Computed values

| Formula | Space group | System | Method | Remark | Result |
|---|---|---|---|---|---|
| SrCuBi | R3m | (11-20) surface, 4.6 Å film | DFT-PBEsol | - | mean density of states in a window of roughly ±0.2 eV centred on E_F 0.103 states/eV per atom |
| Mg-Sc-Zr compound MgScZr2 | P4mm | (110) slab, 11.1 Å film | DFT-PBEsol | - | mean density of states in a window of roughly ±0.2 eV centred on E_F 1.510 states/eV per atom |
| AsBiLa2 | R-3m | - | DFT-PBEsol | - | mean density of states in a window of roughly ±0.2 eV centred on E_F 0.184 states/eV per atom; average electron speed at the Fermi level 4.621 10⁵ m/s; Voigt–Reuss–Hill shear modulus 33.30 GPa; Young's modulus E in the Hill approximation 84.57 GPa; C11 101.7 GPa; C12 33.07 GPa |
| MoCoSi | F-43m | (110) surface, 5.8 Å film | DFT (LDA) | - | mean density of states in a window of roughly ±0.2 eV centred on E_F 0.632 states/eV per atom; largest atomic spin magnetic moment 0.002 μB |
| PtSi (platinum silicide) | I4/mcm | (100) slab, 8.2 Å film | DFT-PBEsol | - | mean density of states in a window of roughly ±0.2 eV centred on E_F 0.385 states/eV per atom |
| CrMn2Si | P4/mmm | - | MVS | - | mean density of states in a window of roughly ±0.2 eV centred on E_F 0.679 states/eV per atom; average electron speed at the Fermi level 2.579 10⁵ m/s |
| Sr-Cu-Al compound Sr4Cu2Al3 | C2/m | (110) slab, 7.8 Å film | DFT-HSE06 | - | mean density of states in a window of roughly ±0.2 eV centred on E_F 0.663 states/eV per atom |
| MgRh2Si (magnesium rhodium silicide) | Cmcm | (001) slab, 10.5 Å film | WC | - | mean density of states in a window of roughly ±0.2 eV centred on E_F 0.455 states/eV per atom |
| Mg-Au-Ga compound Mg6AuGa | I4/mmm | (100) slab, 12.3 Å film | DFT-PBEsol | - | mean density of states in a window of roughly ±0.2 eV centred on E_F 0.376 states/eV per atom |
| TiTaSb (titanium tantalum antimonide) | I4/mmm | (100) slab, 8.0 Å film | DFT (LDA) | - | mean density of states in a window of roughly ±0.2 eV centred on E_F 0.926 states/eV per atom |
| HfN (hafnium nitride) | P63/mmc | (10-10) slab, 8.1 Å film | DFT-r2SCAN | doubtful | mean density of states in a window of roughly ±0.2 eV centred on E_F 0.318 states/eV per atom |
| Ta-Pt compound TaPt2 | Pnma | (001) slab, 17.0 Å film | mBEEF | - | mean density of states in a window of roughly ±0.2 eV centred on E_F 0.487 states/eV per atom |